Simulation summary

According to r2SCAN, FeCo6Ga (space group P-6m2) has an on-site magnetic moment m_Fe of 2.95 μB and an on-site magnetic moment m_Ga of -0.07 μB.